Computed values

compound & space group & case & method & calculated band gap [eV] \\
\hline
Ba4Pt2AuZn & No. 187 & biaxial ε_∥ = +2.4%, (11-20) plane & MS-B86bl & 0.00 \\